zirconium titanium selenide ZrTiSe₆ (P-1) by GFN1-xTB (tight binding) (remark: doubtful: it includes the strain energy of another functional's geometry) => alloy formation enthalpy from the P21/m parent compounds ZrSe₃ and TiSe₃ -24.34 meV per atom